First-principles data

Formula  Space group  System  Method  Remark  Result
ZrTaC2  P4/mmm  Mn dopant on a Ta site, substitution level 1/8  DFT (PBE)  -  electronic density of states near the Fermi level (within about 0.4 eV) 0.303 states/eV per atom; spin polarization near EF 10.07 %; net spin magnetic moment per cell 2.77 Bohr magnetons; largest atomic spin magnetic moment 3.017 Bohr magnetons
HfC (hafnium carbide)  I4/mmm  -  DFT (PBEsol)  -  electronic density of states near the Fermi level (within about 0.4 eV) 0.149 states/eV per atom; orientationally averaged unscreened plasma frequency 3.501 eV; free-carrier plasma energy in the ab plane 3.508 eV; unscreened plasma frequency along c 3.485 eV; direction-averaged ρλ 27.82 10⁻¹⁶ Ω m²; product of resistivity and electron mean free path in the ab plane 27.50 10⁻¹⁶ Ω m²
HfTaNbC3  I4mm  B dopant on a C site (next to 4 Hf, 1 Nb and 1 Ta), dopant: B, 6.67%  DFT (r2SCAN)  -  electronic density of states near the Fermi level (within about 0.4 eV) 0.303 states/eV per atom
TiTa3O8  P2/m  -  DFT (r2SCAN)  -  electronic density of states near the Fermi level (within about 0.4 eV) 0.380 states/eV per atom; spin polarization near EF 29.82 %; largest atomic spin magnetic moment 0.537 Bohr magnetons
Ti2SSe3  P3m1  W dopant on a Ti site (next to 6 Se), substitution level 1/8  PBE+D3(BJ)  -  electronic density of states near the Fermi level (within about 0.4 eV) 0.517 states/eV per atom
PtSSe  P21/m  -  PBE+D3(BJ)  -  electronic density of states near the Fermi level (within about 0.4 eV) 0.196 states/eV per atom
Nb5C2N3  P-6m2  Cl dopant on a C site, substitution level 1/8  DFT (PBE)  -  electronic density of states near the Fermi level (within about 0.4 eV) 0.343 states/eV per atom
Au2Ag7InSn2  Amm2  -  DFT (PBE)  -  electronic density of states near the Fermi level (within about 0.4 eV) 0.286 states/eV per atom
MoVTe4  P-6m2  Sb dopant on a Te site (next to 3 Mo), dopant: Sb, 25%  LDA (VWN)  -  electronic density of states near the Fermi level (within about 0.4 eV) 0.783 states/eV per atom; spin polarization near EF -6.95 %; net spin magnetic moment per cell 0.559 Bohr magnetons; largest atomic spin magnetic moment 0.606 Bohr magnetons
LaOs4As12  Im-3  neutral Os-on-As antisite, 34-atom cell  DFT (PBE)  -  electronic density of states near the Fermi level (within about 0.4 eV) 0.225 states/eV per atom
ScSbSeTe2  R3m  Cl dopant on a Te site (next to 3 Sc), dopant: Cl, 12.5%  DFT (LDA)  -  electronic density of states near the Fermi level (within about 0.4 eV) 0.281 states/eV per atom
AgCu2Sn  P2_1/m  neutral Ag vacancy, 32 atoms/cell  DFT (r2SCAN)  -  electronic density of states near the Fermi level (within about 0.4 eV) 0.255 states/eV per atom
FeB-type zirconium monosilicide  -  neutral interstitial Si, 32 atoms/cell  DFT (PBEsol)  -  electronic density of states near the Fermi level (within about 0.4 eV) 0.356 states/eV per atom
PbSiGe2  P3m1  neutral Ge vacancy (next to 1 Pb and 3 Si), 32-atom cell  DFT (LDA)  -  electronic density of states near the Fermi level (within about 0.4 eV) 0.287 states/eV per atom
V3Co2NiSi3  P3m1  Pd dopant on a Ni site, substitution level 1/4  DFT (r2SCAN)  doubtful  electronic density of states near the Fermi level (within about 0.4 eV) 0.373 states/eV per atom; spin polarization near EF 40.28 %; net spin magnetic moment per cell 4.051 Bohr magnetons; largest atomic spin magnetic moment 0.881 Bohr magnetons
TiTaNbC3  P3m1  Sn substituting for Ta, 1 in 4  DFT (r2SCAN)  -  electronic density of states near the Fermi level (within about 0.4 eV) 0.294 states/eV per atom
AuAgIn  F-43m  -  DFT (PBEsol)  doubtful  electronic density of states near the Fermi level (within about 0.4 eV) 0.363 states/eV per atom
Sn  P63/mmc  P substituting for Sn (site 1 of 2), 3.12% P  DFT (PBEsol)  -  electronic density of states near the Fermi level (within about 0.4 eV) 0.161 states/eV per atom
PtNi3Si4  Pmc2_1  Sn dopant on a Si site (site 2 of 4), dopant: Sn, 12.5%  DFT (PBE)  -  electronic density of states near the Fermi level (within about 0.4 eV) 0.292 states/eV per atom
WMo  P4/mmm  neutral Mo vacancy, biaxially strained by +0.75% in the (001) plane, cell of 32 atoms  DFT (PBE)  -  electronic density of states near the Fermi level (within about 0.4 eV) 0.530 states/eV per atom
Ag (silver)  R-3m  substitutional Au (site 1 of 2), dopant: Au, 3.7%  DFT (r2SCAN)  -  electronic density of states near the Fermi level (within about 0.4 eV) 0.258 states/eV per atom
C15 HfZn2  Fd-3m  Sc dopant on a Hf site, substitution level 1/8  DFT (PBEsol)  -  electronic density of states near the Fermi level (within about 0.4 eV) 0.892 states/eV per atom
Ti3W3Al2C4  P-3m1  Ta dopant on a Ti site (3-fold site), substitution level 1/12  DFT (PBE)  -  electronic density of states near the Fermi level (within about 0.4 eV) 0.363 states/eV per atom
WZrS3Se  P3m1  neutral S-on-Se antisite, 24-atom cell  GFN1-xTB (tight binding)  doubtful: it relaxed to a cell whose proportions differ from the given one's by over 8%  electronic density of states near the Fermi level (within about 0.4 eV) 0.345 states/eV per atom